Computed values

We ran PBEsol on CdSe6Zn5 [P3m1] and found that its volume per atom is 23 Å³/atom.

When CMoNNb [R3m] is calculated with PBEsol+DMFT, the largest screened d-shell local moment in the paramagnetic phase is 0.125 μ_B, the largest instantaneous d-shell moment m_inst is 1.737 μ_B and the effective mass enhancement is 1.124.

When SnN3Cl [P21/m] is calculated with PBE0, the calculated direct band gap is 3.814 eV.

When SrCuSn3 [I4mm] is calculated with HSE06 (remark: without LO-TO splitting), the top zone-centre optical mode is 183 cm^-1.